amorphous InGaZnO4 surface with 6.9 OH groups per nm², band of the scissor of CH2 bonded to C and Zn (one mode per cell) at the reacting site before the step O-H* + O-ZnEt* → (O)2Zn* + C2H6 (earlier: ZnEt2 binds at O-H and loses Et as C2H6), cell area 1.2 nm²; DFT (PBEsol) (remark: such values missed their lab check in r2SCAN+rVV10; one small patch, and a learned potential made the glass); harmonic frequency 1383 cm⁻¹
α-cristobalite SiO2(101) with 4.9 Q³ silanols/nm², C atom (in C4H10BO2; bonded to 2 H, O and C; one of 2 alike) of the adsorbed product of the step O-H* + B(OEt)3 → O-B(OEt)2* + EtOH, θ = 0.61 nm⁻²; HSE06 ΔSCF on r²SCAN+rVV10 geometries (remark: its lab check passed, but had no case like this; the product may have lower forms); binding energy Eb of the carbon 1s level with respect to the vacuum level of the surface without adsorbates (calibrated to one measured line) 291.97 eV
reaction Ir(C2H4)2(acac)(g) + 7/2 O2(g) → Ir(s) + 9 CO(g) + 15/2 H2(g), acac: acetylacetonate; ωB97M(2) with measured sublimation enthalpies (remark: the same calculation in ωB97M-V missed its lab check); enthalpy of reaction at 298 K -6.82 eV
zinc monoxide, Sn–Ag defect pair (SnZn–AgZn), charge state +1; r2SCAN meta-GGA (remark: such values missed their lab check, which had only other elements); Zn 2p binding energy shift relative to defect-free bulk in the initial-state approximation (single atom 2.8 Å from the defect centre) 0.67 eV; Zn 2p binding energy shift relative to defect-free bulk in the initial-state approximation (single atom 2.9 Å from the defect centre) 0.67 eV; Zn 2p binding energy shift relative to defect-free bulk in the initial-state approximation (single atom 4.0 Å from the defect centre) 1.33 eV; ΔEB(Zn 2p) relative to the perfect crystal (initial state, mean of 2 atoms 4.2 Å from the defect centre) 0.08 eV; ΔEB(Zn 2p) relative to the perfect crystal (initial state, mean of 2 atoms 4.4 Å from the defect centre) 0.16 eV
bare anatase TiO2(101), recoil ejection of O from the surface, 25° off-normal (outward) kick at a random open azimuth on the outermost O atom, 2-fold O-Ti bonded to the surface, 1.16 nm² surface cell at 0 K; r²SCAN+rVV10 on r²SCAN geometries (remark: not checked against measurements); unrelaxed removal energy of neutral O (all atoms fixed) 8.60 eV
a free-standing (101) film of 8 cation layers cut from monoclinic (P21/c) HfO2, with 3 H2O taken up on each face per 41 Å² cell; one-shot HSE06 on r²SCAN+rVV10 orbitals and geometries (remark: the same calculation in r2SCAN+rVV10 missed its lab check); E_surf (mean of both faces, relative to the crystal and free H2O at 0 K) 0.04 J m⁻²; reaction energy per H2O taken up by the bare film (negative if exothermic) -1.413 eV
clean β-Ga2O3(010) slab, ordered monolayer of the alcohol C8H18O (R-OH → RO* + H*, R = octyl, H* on a surface anion), 4.37 molecules/nm², 3 per cell; r²SCAN+rVV10 on rev-vdW-DF2 geometries (remark: this kind of calculation missed its lab check; such changes were mostly too negative); vacuum level shift ΔE_vac on coating, excluding band bending -1.72 eV
CdF2(111) facet, reaction Cd(OCH3)* + F* + CH3OH(g) → Cd(OCH3)2* + HF(g) at a top Cd atom (originally bonded to 7 F), 1.50 nm² surface cell; r²SCAN+rVV10 (remark: not checked against measurements; a state may be metastable); ΔE_uptake of the ligand 0.33 eV
CH3CH2CHC* → CH3CHCHC* + H* on Pt(111); r²SCAN+rVV10//rev-vdW-DF2 (remark: not checked against measurements); energy change of the surface reaction, each species adsorbed on its own -0.05 eV
rock salt Zn0.67Mg0.33O with Se on 2.08% of the anion sites, relaxed lattice parameters and positions (zero stress), one Zn32Mg16O47Se SQS, no configurational averaging; r²SCAN+rVV10 (remark: not checked against measurements); a 4.264 Å
reaction AlH(CH3)2* → AlH(CH3)* + CH3* on Al-terminated γ-TiAl(110) precovered with 8.8 Cl per nm², surface cell area 1.37 nm²; RPBE//rev-vdW-DF2 (remark: the layer has a lower arrangement that the search missed; the surface itself rearranges; counts from the reactant's rearranged layer; the top may be too high, as its layer is in a higher form than the reactant's; the search may have missed a lower arrangement of the layer; may include a further rebuilding of the surface; the layer is metastable; it binds differently on the clean surface; the clean surface's value is doubtful); transition-state energy relative to that on the clean surface, both referenced to the gas phase 1.18 eV
SiH2Cl2(ads) → SiH2Cl(ads) + Cl(ads) on WSi2(112) (tetragonal, Si termination, Br precoverage 6.4 nm⁻²), surface cell area 1.24 nm²; rev-vdW-DF2 (remark: the layer has a lower arrangement that the search missed; the surface itself rearranges); dTS(Si-Cl), breaking bond 2.62 Å; absolute value of the transition-state imaginary frequency, frozen slab 96 cm⁻¹; net charge on the adsorbate at the saddle point (Bader partitioning) -0.34 e; ZPVE correction to the forward barrier height -0.02 eV
moly disilicide (I4/mmm), Si excess of 0.2 at.%; PBEsol + dilute-defect thermodynamics (remark: the same calculation in r2SCAN missed its lab check on diffusion in compounds; may not be converged with the cell's size); in-plane (⟂ c) effective diffusion activation energy at 300 °C, Si vacancy mechanism, including formation and migration terms 4.13 eV; effective activation energy for diffusion in the basal plane via the Mo antisite-vacancy pair at 300 °C (formation + migration) 11.46 eV; effective activation energy for Si interstitial-mediated diffusion in the basal plane at 300 °C (formation + migration) 4.34 eV
scandium(III) nitride (Fm-3m), (111)[11-2] shear loading, all other σij = 0; HSE06 on r²SCAN geometries (remark: the same calculation in r2SCAN missed its lab check; in r2SCAN an instability sets in before the peak); ideal shear strength (estimated at the r2SCAN peak strain) 42.4 GPa
TiTaN2 (I41/amd), Bi migration by the vacancy mechanism, an ordered alloy, on N's site, paired with a vacancy of N; r2SCAN meta-GGA (remark: not checked against measurements); solute–vacancy binding energy (positive = attractive) 0.57 eV
wolfram (Pm-3n), vacancy-mediated migration of Rh, W-site substitutional–vacancy pair, vacancy also on the W site; r2SCAN meta-GGA (remark: not checked against measurements); Em (3D) 3.39 eV; peak energy of the highest impurity–vacancy exchange step, measured from the most strongly bound impurity–vacancy pair 3.02 eV; solute–vacancy binding energy (positive = attractive) 0.30 eV
second transition state (TS2) on the pathway in which HF2⁻ attacks Si(OH)3-Ge(GeH3)3 (a cluster representing SiGe) in water and breaks its Si–Ge bond, 3 further explicit waters, etchant at 1 mol/L, associative path; at this point: Si-Ge breaks; ωB97M-V/SMD//B3LYP-D4; WBI(Si–Ge_leaving) 0.43; partial charge on the central Si from IAO population analysis 1.81 e; IAO atomic charge on the departing Ge atom -0.39 e
bulk diffusion of Si in Cu; DFT (PBEsol) (remark: the same calculation in r2SCAN missed its lab check); Em(Si_Cu–V_Cu) 0.73 eV
gaseous AlH(OSiMe3), name: hydrido(trimethylsiloxo)aluminium; G0W0@ωB97X-D3(BJ)//ωB97X-D3(BJ) (remark: not checked against measurements); binding energy of occupied level 13 counted down from the HOMO, degenerate levels counted once 22.9 eV; binding energy of occupied level 14 counted down from the HOMO, degenerate levels counted once 29.5 eV
amorphous SiOₓ with x = 1.75 (modelled as Si40O70), one HF molecule; transition-state theory on r²SCAN on r²SCAN+rVV10 geometries (remark: not checked against measurements; the glass is a bond-switching model; may hold only below about 10^3 Pa; uncertain by an order of magnitude or more; a real film may be far more permeable; in some cells one of the path's saddles is unconfirmed, so the barrier may be too low); log10 of the permeation coefficient in mol/(m·s·Pa) (low-pressure limit, 25 °C, median of 5 cells) -19.9
InSb (space group F-43m) doped with 4.5×10²⁰ cm⁻³ Sc occupying 3.12% of the In sublattice, ordered doping with neutral centers, lattice parameters constrained to undoped r2SCAN+rVV10 values, excluding spin-orbit coupling; r2SCAN meta-GGA (remark: the same calculation in HSE06 missed its lab check); calculated ΔEg on doping (host-like band edges) 0.166 eV
(La, Li) co-doped BaTiO3 perovskite (1 La and 1 Li on Ba sites per 8 f.u.), minimum-energy configuration among those sampled, fully optimized, P4mm symmetry, a ≤ b ≤ c in pseudocubic notation; r²SCAN+rVV10 (remark: this method missed its lab check; the cell is polar, so this may be a frozen ferroelectric's response); soft-mode frequency along the a axis 33 cm⁻¹; frequency of the soft mode polarized along b 33 cm⁻¹; c-axis soft-mode frequency 79 cm⁻¹; fraction of the a-axis ionic permittivity due to the soft mode 0.94; soft-mode share of the b-axis lattice permittivity 0.94; relative weight of the soft mode in the phonon part of the permittivity (E ∥ c) 0.21
platinum dialuminide (Fm-3m), vacancy-mediated migration of Ca, Al-site substitutional–vacancy pair, vacancy also on the Al site; optB86b-vdW on r²SCAN geometries (remark: the same calculation in r2SCAN missed its lab check); Ea for diffusion at constant cv 0.33 eV
intermediate of the gas-phase ligand exchange Cu(hfac)(cod) + AlH3 → CuH(cod) + AlH2(hfac), singlet, with both the old and the new bonds; cod: 1,5-cyclooctadiene, hfac: hexafluoroacetylacetonate; ωB97M-V//ωB97X-D3(BJ) (remark: not checked against measurements); 298 K enthalpy referenced to the isolated reactants -141.7 kJ mol⁻¹